Computed values

With r2SCAN+rVV10, we obtain for the (010) BaAl2Se4 surface [Cccm] (outermost layer a half layer of Ba, subsurface Se) a Ba surface-atom displacement along the outward normal, referenced to the slab center of -0.51 Å. With r2SCAN with HSE06 band edges, we obtain for a bismuth-on-yttrium antisite defect in YBi(PO4)2 [I-4m2] (at the defect's most favorable μ limit) (remark: further charges may be stable) a midgap formation energy of 0.08 eV. With HSE06 hybrid DFT, we obtain for the (201) Ag3VSe2S2 surface [Cmm2] (outermost layer 3 Ag, subsurface Se, from the bulk band edges) a conduction band minimum below the vacuum level of 4.92 eV. Calculations on the (001) La6SnBi surface [P4/mmm] (outermost layer 2 La, subsurface LaSn and, on the other side, outermost layer LaBi, subsurface 2 La) with r2SCAN meta-GGA yield an average surface energy of 0.72 J/m2 and an average tensile surface stress (τ11 + τ22)/2 of 1.5 N/m. Calculations on a random alloy of Hg0.633V0.367Se [F-43m] with r2SCAN+rVV10 yield a mean atomic volume of 27.1 Å3/atom. Calculations on carbon incorporated on the arsenic sublattice in CuAu-I ordered InGaAs2 (ordered arrangement of the alloy atoms) with HSE06 hybrid DFT yield a net spin magnetic moment ms at defect charge -1 of 0 Bohr magnetons. With r2SCAN+U, we obtain for the (010) Mn2Nb2O7 surface [C2/m] (outermost layer Mn, subsurface 2 O) a Mn surface-atom displacement along the outward normal, referenced to the slab center of -0.23 Å. Calculations on N on O's site in O1-NiO2 [P-3m1] (in equilibrium with the phases into which the crystal would decompose) with r2SCAN+rVV10 with HSE06 band edges yield a formation energy at the VBM for charge state +1 of 3.86 eV, a formation energy at the VBM for charge state 0 of 4.53 eV and a formation energy at the VBM for charge state -1 of 6.19 eV. With r2SCAN with HSE06 band edges, we obtain for interstitial Zr in cubic BaZrO3 [Pm-3m] (in the growth that favours it most) (remark: further charges may be stable) a formation energy at the VBM for charge state -2 of 15.93 eV. Calculations on the aluminum–vacancy pair in cubic diamond (C) with r2SCAN meta-GGA (remark: Al_C–v_C(-3) may not be converged) yield a charge-state transition level (2-/3-) referenced to the VBM of 3.29 eV. With r2SCAN with HSE06 band edges, we obtain for fluorine incorporated on the oxygen sublattice in double perovskite Ba2MgWO6 (at the defect's most favorable μ limit) (remark: further charges may be stable) a formation energy at the VBM for charge state +1 of -2.75 eV and a formation energy at the VBM for charge state 0 of 0.63 eV. Calculations on BiInO3 [Pna2_1] with r2SCAN meta-GGA yield a first-neighbor distance r(In–O) of 2.14 Å and a first-neighbor distance r(Bi–O) of 2.19 Å.